Computed values

PBE run on Tl3ClBr2 (space group P-6m2), (0001) biaxial strain, ε = -2.4% finished: lowest zone-centre optic mode frequency (negative when imaginary) = 23.54 cm-1
PBE+D3(BJ) run on tantalum molybdenum selenide TaMoSe4 (space group P-6m2), (0001) biaxial strain, ε = +1% finished: lowest zone-centre optic mode frequency (negative when imaginary) = 28.45 cm-1
PBE+D3(BJ) run on tin platinum sulfide SnPtS4 (space group C2/m), (001) biaxial strain, ε = -1.5% finished: lowest zone-centre optic mode frequency (negative when imaginary) = 94.75 cm-1, mean electronic dielectric constant ε∞ = 11.56, n∞ (orientational average) = 3.400
SevenNet-0 (machine-learned potential) run on KScZr2O6 (space group Pmm2) finished: lowest zone-centre optic mode frequency (negative when imaginary) = 69.72 cm-1
PET-OMat-S (machine-learned potential) run on ordered Si0.5Ge0.5 (space group P3m1), +1.5% uniaxial strain parallel to [0001] finished: lowest zone-centre optic mode frequency (negative when imaginary) = 47.30 cm-1
r²SCAN run on molybdenum phosphide MoP (space group P-6m2) finished: lowest zone-centre optic mode frequency (negative when imaginary) = 395.8 cm-1
PET-OMat-S (machine-learned potential) run on ordered Cd0.5Zn0.5Te (space group R3m), under 1 GPa finished: lowest zone-centre optic mode frequency (negative when imaginary) = 30.48 cm-1
MACE-MPA-0+D3(BJ) (machine-learned potential) run on gallium telluride GaTe, nanosheet, +0.75% in-plane biaxial strain finished: lowest zone-centre optic mode frequency (negative when imaginary) = 44.67 cm-1
PBE+D3(BJ) run on HfSSe (space group P3m1), ε = +2% along [11-20], all other strain components zero finished: lowest zone-centre optic mode frequency (negative when imaginary) = 108.7 cm-1
LDA run on intermetallic IrCoAl4 (space group P4/mmm) finished: lowest zone-centre optic mode frequency (negative when imaginary) = 128.8 cm-1
vdW-DF-cx run on P-AuBr, ε = -4.5% along [100], all other strain components zero finished: lowest zone-centre optic mode frequency (negative when imaginary) = 20.71 cm-1
EAM (force field) run on WPt (space group P4/mmm), -4.5% uniaxial strain along [110] finished: lowest zone-centre optic mode frequency (negative when imaginary) = 72.46 cm-1
MACE-MPA-0 (machine-learned potential) run on ScIrPd (space group Imma) finished: lowest zone-centre optic mode frequency (negative when imaginary) = -44.54 cm-1
PET-OMat-S (machine-learned potential) run on Al3As2Sb (space group P3m1) finished: lowest zone-centre optic mode frequency (negative when imaginary) = 51.03 cm-1
SevenNet-0+D3(BJ) (machine-learned potential) run on ordered AlSe0.75S0.25 (space group P3m1) finished: lowest zone-centre optic mode frequency (negative when imaginary) = 18.45 cm-1
PBE run on tantalum niobium carbide TaNbC (space group P-3m1), under biaxial strain of +1.5% in the (11-20) plane, other dimensions fixed finished: lowest zone-centre optic mode frequency (negative when imaginary) = 69.38 cm-1
PBE run on tetragonal ZrO2, (001) biaxial strain, ε = -3.6% finished: lowest zone-centre optic mode frequency (negative when imaginary) = 127.5 cm-1
PBE run on RbVCl3 (space group P63/mmc) finished: lowest zone-centre optic mode frequency (negative when imaginary) = 19.48 cm-1
PET-OMAD-S (machine-learned potential) run on hexagonal perovskite CsMgCl3, (0001) biaxial strain, ε = -3% finished: lowest zone-centre optic mode frequency (negative when imaginary) = 33.85 cm-1
PET-OMAD-S (machine-learned potential) run on magnesium mercury zinc telluride MgHgZnTe3 (space group P3m1) finished: lowest zone-centre optic mode frequency (negative when imaginary) = 18.78 cm-1
vdW-DF-cx run on ordered In0.5Ga0.5Se (space group P4/mmm), (001) biaxial strain, ε = +4.5% finished: lowest zone-centre optic mode frequency (negative when imaginary) = -37.05 cm-1
PBE run on magnesium lead sulfide Mg3PbS4 (space group Pm-3m) finished: lowest zone-centre optic mode frequency (negative when imaginary) = 68.35 cm-1
PET-MAD-S 1.6 (machine-learned potential) run on ordered In0.5Ga0.5As0.5Sb0.5 (space group Pmm2), (001) biaxial strain, ε = -3% finished: lowest zone-centre optic mode frequency (negative when imaginary) = 53.51 cm-1
MACE-MPA-0 (machine-learned potential) run on Cd6S3Se2Te (space group P3m1) finished: lowest zone-centre optic mode frequency (negative when imaginary) = 20.72 cm-1
LDA run on ScGe2SbS5 (space group P3m1) finished: lowest zone-centre optic mode frequency (negative when imaginary) = 39.36 cm-1
PET-OMat-S (machine-learned potential) run on ZrTiO4 (space group C2/m), +1.5% biaxial strain in the (010) plane finished: lowest zone-centre optic mode frequency (negative when imaginary) = 93.85 cm-1
LDA run on ordered AlP0.5As0.5 (space group R3m) finished: lowest zone-centre optic mode frequency (negative when imaginary) = 89.20 cm-1
PBE run on lead titanium tantalum oxide Pb2TiTaO6 (space group P4/mmm) finished: lowest zone-centre optic mode frequency (negative when imaginary) = 39.64 cm-1
LDA run on In2AlAs2Sb (space group P3m1), under 3 GPa finished: lowest zone-centre optic mode frequency (negative when imaginary) = 30.49 cm-1
PET-OMAD-S (machine-learned potential) run on intermetallic TaMo5 (space group P2/m) finished: lowest zone-centre optic mode frequency (negative when imaginary) = 114.1 cm-1
rev-vdW-DF2 run on Sb2Se2Te, nanosheet, +3% in-plane biaxial strain finished: lowest zone-centre optic mode frequency (negative when imaginary) = 43.37 cm-1
MACE-MPA-0 (machine-learned potential) run on lutetium scandium oxide LuScO3 (space group C2/m) finished: lowest zone-centre optic mode frequency (negative when imaginary) = 62.60 cm-1